Simulation summary

intralayer Ni interstitial in free-standing monolayer 2H-WSe2
functional: r2SCAN+rVV10
remark: the same atoms are lower as another defect; not checked against measurements
defect formation energy in the neutral charge state, with the Ni chemical potential set by fcc Ni: 2.38 eV

2% biaxially compressed free-standing ML 2H-WS2 containing one N_S defect
functional: HSE06
remark: not checked against measurements
formation energy of the neutral defect, referenced to N2 gas and α-S: 1.93 eV

substitutional Se on the S site in freestanding 2H-MoS2 monolayer
functional: rev-vdW-DF2
remark: a lower bound, as the guest's own compounds aren't counted; not checked against measurements
E_f(q = 0), Mo-rich, μ_Se = μ(solid Se): -0.93 eV
E_f(q = 0), S-rich, μ_Se = μ(solid Se): 0.41 eV

Ge on B's site beside a vacancy of N in free-standing monolayer h-BN
functional: r2SCAN+rVV10
remark: not checked against measurements
formation energy when neutral (from diamond-structure Ge, α-B and N2 gas): 8.42 eV

Mn on Hf's site in free-standing monolayer 1T-HfS2
functional: rev-vdW-DF2
remark: not checked against measurements
formation energy when neutral (from α-Mn and hcp Hf): 3.65 eV

free-standing InSe monolayer with Ag at the In site
functional: rev-vdW-DF2
remark: a lower bound, as the guest's own compounds aren't counted; not checked against measurements
ΔEf, neutral charge state, In-rich, Ag supplied by fcc Ag: 1.71 eV
ΔEf, neutral charge state, Se-rich, Ag supplied by fcc Ag: 0.82 eV

substitutional vanadium at the Mo site with an adjacent H adatom in free-standing monolayer 2H-MoSe2
functional: HSE06
remark: the same atoms are lower as another defect; a hybrid suits the metal reservoir poorly; not checked against measurements
formation energy when neutral (from bcc V, H2 gas and bcc Mo): 0.67 eV

substitutional In on the Te site in freestanding 2H-MoTe2 monolayer
functional: rev-vdW-DF2
remark: not checked against measurements
formation energy in the 0 charge state from solid In and solid Te: 2.49 eV